Simulation summary

ordered CsCaAs0.25P0.25Sb0.5 (I4mm) | PBEsol | polycrystalline transverse sound velocity 1.661 km s⁻¹ | Debye temperature derived from elastic moduli 163.4 K
Ag2TeI4 (I4/m) | PBEsol | elastic stiffness c13 7.08 GPa | elastic stiffness c33 25.56 GPa | elastic stiffness c44 6.21 GPa | ν_H 0.242 | isotropic aggregate V_P 1.903 km s⁻¹ | polycrystalline transverse sound velocity 1.110 km s⁻¹
Bi2Sb4S4Te5 (Cm), 2D form, 1 layer | r2SCAN+rVV10 | ionization energy 5.31 eV
Ga4As3Bi (C2), Ge substituting for As (site 1 of 2), 1 in 18 | PET-OMAD-S+D3(BJ) (machine-learned potential) | ΔE_sub 0.53 eV
Ca2NiO4 (Fd-3m) | MACE-MPA-0 (machine-learned potential) | volume per atom 13.7 Å³ per atom
Au4CuGa2 (Pbam), neutral missing Au atom (VAu) (13-fold site), 28-atom cell | HSE06 | N(E) within ~0.4 eV of E_F 0.267 states/eV per atom
HfRu2Ge(1 1 0) slab (Fm-3m), 6.6 Å film | HSE12s | calculated E_gap 0.00 eV
W2C (Pbcn), Cr substituting for W, 1 in 16 | r2SCAN | N(E) within ~0.4 eV of E_F 0.500 states/eV per atom
RaMn2O3 (C2/m), neutral missing Mn atom (VMn), 36-atom cell | PBEsol | net μ_spin per cell 3 μ_B | largest local spin magnetic moment μ_spin 3.845 μ_B
VBiO3(1 0 0) slab (Pnma), 5.6 Å film | r2SCAN | mean NN distance 1.941 Å | slab thickness between the outermost nuclei 4.552 Å | minimum distance between any two atoms 1.815 Å
Hf2TaIr5 (Pbam) | PBEsol | formation energy from the elements -0.77 eV per atom
ordered Zr0.25Ti0.75V2N (I4mm) | PET-OMat-S (machine-learned potential) | Voigt–Reuss–Hill shear modulus 75.82 GPa | E_Hill 201.3 GPa | Γ-point frequency of the computational cell's topmost phonon branch 641.3 cm-1 | ΔE_mix vs. P4/nmm TiV2N and P4/nmm ZrV2N 22.23 meV per atom | ν_H 0.328 | isotropic aggregate V_P 7.054 km s⁻¹
hexagonal Ta2N (P-31m), substitutional F on the N site (FN) (site 1 of 2), 1 in 9 | TASK | N(E) within ~0.4 eV of E_F 0.382 states/eV per atom
Ruddlesden-Popper Sr3Fe2O6(1 0 1) slab, 7.5 Å film | HSEsol (remark: not the ground state; doubtful: this k-mesh is coarse for a metal) | electron affinity 2.63 eV
Sr2Au3Zn4Sn (P-4m2), neutral missing Zn atom (VZn) (site 2 of 3), 30-atom cell, from the pure elements | r2SCAN+D3(BJ)+SOC (remark: doubtful: it includes the strain energy of another functional's geometry) | defect formation energy 1.03 eV
Ru2CoCuAl4 (P4mm) | HSE06 | N(E) within ~0.2 eV of E_F 0.328 states/eV per atom | spin polarization near E_F 12.46 % | largest local spin magnetic moment μ_spin 1.250 μ_B